First-principles data

compound & functional & longitudinal speed of sound in a polycrystal [km/s] & transverse speed of sound in a polycrystal [km/s] & elastic Debye temperature [K] \\
\hline
antifluorite Li2O & GGA-PBEsol & 9.348 & 5.894 & 964.1 \\